Task: estimate the LAK result for Ac4SeS3Cl4 [P-43m] (remark: doubtful: it includes the strain energy of another functional's geometry).
Answer: formation energy referenced to the F-43m phases of AcSCl and AcSeCl 2.900 meV atom⁻¹